First-principles data

Compound, Case, Method, Remark, Shortest bond length Ti-Si [Å], Longest bond length Ti-Si [Å], Bond length Ti-Cl (to the adsorbate) [Å]
"bare, unpassivated (001) surface of the C54 polymorph of TiSi2", "surface Ti atom (bonded to 8 Si, and to Cl of the adsorbate; 0.1 Å above the adsorbate-free surface's top heavy atom; one of 2 alike) beside intact adsorbed MoCl5, adsorbate coverage of 0.64 per nm²", r²SCAN+rVV10, "the thin slab distorts; the surface is metastable, as it has a lower form; at best metastable, as a reacted form is lower", 2.60, 2.85, 2.59